{"compound": "gas-phase dissociative electron attachment e⁻ + APTES → Si(OEt)3 + NH2CH2CH2CH2⁻", "system": "parent molecule: (3-aminopropyl)triethoxysilane", "method": "B2GP-PLYP-D3(BJ)//ωB97X-D3(BJ)", "remark": "not checked against measurements", "thermodynamic threshold (T = 0 K) [eV]": 3.84}
{"compound": "process e⁻ + InCl2(OCH2CF3) → InCl2⁻ + OCH2CF3 (DEA, gas phase)", "method": "B2GP-PLYP-D3(BJ)//ωB97X-D3(BJ)", "remark": "not checked against measurements", "thermodynamic threshold (T = 0 K) [eV]": -0.19}
{"compound": "gas-phase dissociative electron attachment e⁻ + P(tBu)Cl2 → P(tBu)Cl + Cl⁻", "method": "ωB97M-V//ωB97X-D3(BJ)", "remark": "not checked against measurements", "thermodynamic threshold (T = 0 K) [eV]": -0.03}
{"compound": "IrCl + H⁺ + 2e⁻ channel in the electron ionization of gas-phase IrHCl", "method": "PBE0-D3(BJ)//ωB97X-D3(BJ)", "remark": "not checked against measurements", "thermodynamic threshold (T = 0 K) [eV]": 16.49}
{"compound": "gas-phase dissociative electron attachment e⁻ + SiMe(CF3) → SiMe + CF3⁻", "method": "PBE0-D3(BJ)//ωB97X-D3(BJ)", "remark": "not checked against measurements", "thermodynamic threshold (T = 0 K) [eV]": 1.44}
{"compound": "the gas-phase dissociative ionization e⁻ + PH(iPr) → PH + iPr⁺ + 2 e⁻", "method": "PBE0-D3(BJ)//ωB97X-D3(BJ)", "remark": "not checked against measurements", "thermodynamic threshold (T = 0 K) [eV]": 9.97}
{"compound": "formation of rearranged SiCl(AsH3)⁻ and neutral Cl by DEA to SiCl2(AsH3) in the gas phase", "method": "CCSD(T)//ωB97X-D3(BJ)", "remark": "not checked against measurements", "thermodynamic threshold (T = 0 K) [eV]": 0.94}
{"compound": "gas-phase dissociative electron attachment e⁻ + Si(vinyl)F2 → Si(vinyl)F + F⁻", "method": "B2GP-PLYP-D3(BJ)//ωB97X-D3(BJ)", "remark": "not checked against measurements", "thermodynamic threshold (T = 0 K) [eV]": 1.69}
{"compound": "reaction SnHCl(g) + e⁻ → SnCl(g) + H⁻(g)", "method": "r2SCAN-D4//ωB97X-D3(BJ)", "remark": "not checked against measurements", "thermodynamic threshold (T = 0 K) [eV]": 1.78}
{"compound": "the gas-phase dissociative electron attachment e⁻ + ReOF5 → ReF5 + O⁻", "method": "B2GP-PLYP-D3(BJ)//ωB97X-D3(BJ)", "remark": "not checked against measurements", "thermodynamic threshold (T = 0 K) [eV]": 3.97}
{"compound": "SiH(CO) + H⁺ + 2e⁻ channel in the electron ionization of gas-phase SiH2(CO)", "method": "r2SCAN-D4//ωB97X-D3(BJ)", "remark": "not checked against measurements", "thermodynamic threshold (T = 0 K) [eV]": 16.44}
{"compound": "the gas-phase dissociative ionization e⁻ + CF2BrCF2Br → CF2BrCF2⁺ + Br + 2 e⁻", "system": "parent molecule: 1,2-dibromotetrafluoroethane", "method": "CCSD(T)//ωB97X-D3(BJ)", "thermodynamic threshold (T = 0 K) [eV]": 11.67}
{"compound": "the gas-phase dissociative electron attachment e⁻ + Co(C2H4)2 → Co(C2H4)⁻ + C2H4", "method": "B2GP-PLYP-D3(BJ)//ωB97X-D3(BJ)", "remark": "not checked against measurements; a ground state's spin is unsure", "thermodynamic threshold (T = 0 K) [eV]": 1.12}
{"compound": "gas-phase dissociative ionization e⁻ + TaCl(OMe) → Ta(OMe)⁺ + Cl + 2 e⁻", "method": "PBE0-D3(BJ)//ωB97X-D3(BJ)", "remark": "not checked against measurements; a ground state's spin is unsure", "thermodynamic threshold (T = 0 K) [eV]": 11.76}
{"compound": "the gas-phase dissociative ionization e⁻ + CuCp(CO) → Cu(CO)⁺ + Cp + 2 e⁻", "method": "B2GP-PLYP-D3(BJ)//ωB97X-D3(BJ)", "remark": "not checked against measurements", "thermodynamic threshold (T = 0 K) [eV]": 10.67}
{"compound": "dissociative electron ionisation of an isolated SO2Cl2 molecule into SOCl2⁺, atomic oxygen and 2 outgoing electrons", "method": "B2GP-PLYP-D3(BJ)//ωB97X-D3(BJ)", "remark": "not checked against measurements", "thermodynamic threshold (T = 0 K) [eV]": 14.65}